Calculated properties

Q: What does rVV10 give for neutral vanadium on the Hf site in VZrHfS6 (R3) (vs. pure elements, 36 atoms/cell)?
A: The defect formation energy is 2.18 eV.

Q: What does r²SCAN give for TaNb2Ru3GeSi2 (Amm2)?
A: The mean atomic volume is 14.9 Å³/atom.

Q: What does r²SCAN give for Rh2IrV (P4/mmm)?
A: The density of states within about 0.4 eV of the Fermi energy is 0.625 states/eV per atom.

Task: estimate the WC result for a Zr-on-Ti substitution (next to 1 C and 5 N) in HfTi3CN3 (Amm2) (x_Zr = 16.7%).
Answer: density of states within about 0.4 eV of the Fermi energy 0.350 states/eV per atom

Q: What does r²SCAN give for a neutral Ga vacancy defect in GaY2Si2 (P4/mbm) (cell size N_atoms = 30)?
A: The average displacement of first-nearest-neighbor atoms away from the defect site is 0.002 Å and the maximum displacement of a host atom from its unrelaxed position is 0.149 Å.

Q: What does MS-B86bl give for BiGaIn6 (P4/mmm)?
A: The density of states within about 0.4 eV of the Fermi energy is 0.448 states/eV per atom.

Task: estimate the vdW-DF3-opt1 result for the (10-10) surface of Cu4Al (P-3m1) (9.1 Å film).
Answer: work function Φ 4.61 eV

Task: estimate the MACE-MPA-0 (machine-learned potential) result for neutral Hf on the Pd site in InPd2Hf (P4/mmm) (vs. pure elements, 32 atoms/cell).
Answer: defect formation energy 1.36 eV

Q: What does HSE give for Rh5W3 (Amm2)?
A: The density of states within about 0.4 eV of the Fermi energy is 0.578 states/eV per atom.

Q: What does HSE give for the CdK2GeO4(100) surface (I-4) (14.7 Å slab)?
A: The ionisation energy is 6.39 eV.

Task: estimate the GGA-PBEsol result for neutral Y on the Ca site in Sc2YCaSe4 (P2/m) (cell size N_atoms = 32).
Answer: density of states within about 0.4 eV of the Fermi energy 0.508 states/eV per atom

Task: estimate the HSE result for the (11-20) surface of SrZrPI (R3m) (8.1 Å film) (remark: doubtful: this k-mesh is coarse for a metal).
Answer: electron affinity 2.07 eV